With HSE06 hybrid DFT, we obtain for orthorhombic Ge<sub>2</sub>SiO<sub>6</sub> in No. 72 a calculated lowest direct bandgap of 5.98 eV and a calculated E<sub>gap</sub> with SO coupling of 5.94 eV.